Calculated properties

WFe₆O₁₂ [R-3, #148]
functional: HSE06
calculated band gap: 3.19 eV

PtLa [P6₃/mmc, #194]
functional: r²SCAN
calculated band gap: 0.00 eV
measured: PtLa (Cmcm): band gap = 0 eV (a metal, no gap)

CuSeS₃ [P-1, #2]
functional: r²SCAN+rVV10
calculated band gap: 0.00 eV

NiLa₂Ba₂As₄ [Pmmn, #59]
functional: r²SCAN
calculated band gap: 0.00 eV

Nb₂RuO₇ [C2/m, #12]
functional: r²SCAN+rVV10
calculated band gap: 0.00 eV

AuBaP [P6₃/mmc, #194]
functional: HSEsol
calculated band gap: 0.00 eV

ZrOTe [P4/nmm, #129]
functional: HSE06
calculated band gap: 1.29 eV

Sn₂InCo [Cmcm, #63]
functional: r²SCAN
calculated band gap: 0.00 eV

NbTi₂NiN₅ [C2/m, #12]
functional: HSE06
calculated band gap: 0.49 eV

Ru₂TiCrSrBa₂KO₁₂ [Cmme, #67]
functional: r²SCAN+U
calculated band gap: 0.23 eV

OsCl₅ [P-1, #2]
functional: HSE06
calculated band gap: 1.82 eV

YBaGe₂ [Pmmn, #59]
functional: r²SCAN
calculated band gap: 0.00 eV